Ge(111), with one H on each top Ge atom, after adsorbing 1.6 O per nm² (1.25 nm² cell) was studied in rev-vdW-DF2//r2SCAN+rVV10 (remark: r2SCAN+rVV10 missed its lab check on level shifts), where its modification-induced vacuum level shift, measured against the potential deep inside the slab equals 0.14 eV. Within rev-vdW-DF2//r2SCAN+rVV10, pristine rutile SnO₂(110) after adsorption of 7.0 HBr/nm² (surface area of 1.29 nm² per cell) (remark: a rebuilt layer, which a real surface needn't reach; sensitive to the slab's thickness) is found to have a modification-induced vacuum level shift, measured against the potential deep inside the slab of 0.74 eV. initially bare AlN(10-10), after adsorbing 6.5 F per nm² (0.93 nm² cell) was studied in RPBE//r2SCAN+rVV10 (remark: a rebuilt layer, which a real surface needn't reach), where its modification-induced vacuum level shift, measured against the potential deep inside the slab equals 1.66 eV. Within RPBE//r2SCAN+rVV10, GaN (10-10) slab with every top Ga bonded to one NH₂ and every top N to one H, after swapping 2.0 NH₂/nm² for F (surface area of 0.99 nm² per cell) is found to have a modification-induced vacuum level shift, measured against the potential deep inside the slab of 0.60 eV. Si(100)-(2×1) passivated with one Br per dimer atom, in which 3.4 Br/nm² have been swapped for F (surface area of 1.18 nm² per cell) was studied in r2SCAN+rVV10 (remark: this method missed its lab check on level shifts), where its modification-induced vacuum level shift, measured against the potential deep inside the slab equals 0.30 eV. Within RPBE//r2SCAN+rVV10, initially bare m-WO₃(001) after adsorption of 1.8 HBr/nm² (surface area of 1.08 nm² per cell) is found to have a modification-induced vacuum level shift, measured against the potential deep inside the slab of -0.02 eV. initially bare amorphous Al2O3, after replacing 0.9 O per nm² by 2 Br each (1.11 nm² cell) was studied in RPBE//r2SCAN+rVV10 (remark: a rebuilt layer, which a real surface needn't reach; one patch of a glass that a learned potential made), where its modification-induced vacuum level shift, measured against the potential deep inside the slab equals 0.63 eV. Within r2SCAN+rVV10, β-Si₃N₄(0001) (6.0 NH₂/nm², 6.0 NH/nm²) after uptake of 0.7 HF/nm² (surface area of 1.50 nm² per cell) is found to have a modification-induced vacuum level shift, measured against the potential deep inside the slab of 0.26 eV.